Calculated properties

The Mg_Ni defect in Al₃Ni₂ [P3̄m1] was studied in PBEsol on r2SCAN geometries (remark: not checked against measurements), where its solution energy (against bulk Mg and bulk Ni) equals 2.69 eV.
Within LAK on r2SCAN geometries, a Ga atom (bonded to 5 O; 2.35 Å from the defect) at interstitial H (charge +1; as a hydroxyl; nearest metals Ga at 2.3 Å, Ga at 2.4 Å, In at 2.8 Å, Ga at 2.9 Å and In at 3.0 Å) in a-In–Ga–Zn–O with cation ratio In:Ga:Zn = 1:2:1 (remark: such values missed their lab check; a learned potential made the glass; includes a lasting rearrangement of the glass) is found to have a quadrupole coupling C_Q of ⁷¹Ga of 24.1 MHz.
a lone Co ad-atom on Mo(211) was studied in transition-state theory on PBEsol with r2SCAN+rVV10's prefactor (remark: the same calculation in r2SCAN+rVV10 missed its lab check on barriers; functionals disagree on its spin), where its rate per path of hopping in the second easiest direction (25 °C) equals 3.2e-16 s⁻¹, its rate per path of hopping in the second easiest direction (100 °C) equals 1.4e-10 s⁻¹, its rate per path of hopping in the second easiest direction (250 °C) equals 0.00036 s⁻¹ and its rate per path of hopping in the second easiest direction (400 °C) equals 1.3 s⁻¹.
Within DD-PBE0 on HSE06 geometries, the (La_Al + V_O) complex in alpha-Al₂O₃ (charge -1, spin 1/2, about C1 symmetry, nucleus: Al with 5 O at 1.82 to 2.06 Å, 2.76 Å from the atom with the most spin) (remark: the isotropic part lacks core polarization) is found to have an isotropic ²⁷Al hyperfine coupling a of 643 MHz and an axial ²⁷Al hyperfine coupling b (A∥ = a + 2b) of 28.5 MHz.